PBE0-D3(BJ)//ωB97X-D3(BJ) run on loss of CH2OH from C2F5CH2OH to give C2F5 in the gas phase, parent molecule: 2,2,3,3,3-pentafluoro-1-propanol (remark: not checked against measurements) finished: bond dissociation energy at 0 K = 3.71 eV
PBE0-D3(BJ)//ωB97X-D3(BJ) run on gas-phase diatomic NiO dissociating to Ni + O (remark: not checked against measurements; the double hybrid and the other functionals disagree) finished: bond dissociation energy at 0 K = 3.58 eV
ωB97M-V//ωB97X-D3(BJ) run on loss of NC4H8 from SnCl3(NC4H8) to give SnCl3 in the gas phase, ligand: pyrrolidino (remark: not checked against measurements) finished: bond dissociation energy at 0 K = 2.46 eV
ωB97M-V//ωB97X-D3(BJ) run on gas-phase dissociation ZnEt2(NH3) → ZnEt2 + NH3 (remark: not checked against measurements) finished: bond dissociation energy at 0 K = 0.33 eV